Computed values

1. V2MoP3 [R32]: LAK (remark: doubtful: it includes the strain energy of another functional's geometry) energy of mixing from MoP and VP in the P-6m2 structure -7.112 meV/atom